triclinic Cu3Mo2O9 (P-1) by r2SCAN+U -> theoretical band gap 2.10 eV
rhombohedral CaBiO3 (R3) by DFT-r2SCAN -> net moment 0.00 μB per atom